According to PBEsol on rescaled r2SCAN geometries, the Cu_Ru–S_Ru defect pair in hexagonal ruthenium (Ru) (P6$_{3}$/mmc, no. 194) (cell with 96 lattice sites, actual separation 2.36 Å, nominal site separation 2.71 Å, 4 mutual host neighbours) (remark: the same calculation in r2SCAN missed its lab check on indium's pairs in Cu and Ag) has a pair binding energy (positive when binding is favorable) of 0.090 eV.

According to PBEsol on rescaled r2SCAN geometries, the Ru-Ru pair (Ru on Mo's site) in Mo (Im-3m) (108-site supercell) (remark: the same calculation in r2SCAN missed its lab check on indium's pairs in Cu and Ag) has a binding energy E$_{b}$ in the most energetically favorable arrangement identified (positive values indicate attraction) of 0.102 eV.